r²SCAN gives In2AlGaO6 (R3) (remark: doubtful: it includes the strain energy of another functional's geometry) a mixing enthalpy with respect to R32 InAlO3 and R32 InGaO3 of -1.103 meV/atom. PBE gives In4AlGa3O12 (R3) (remark: doubtful: the cell and its end members may not have kept one structure) a mixing enthalpy with respect to R32 InAlO3 and R32 InGaO3 of 0.743 meV/atom.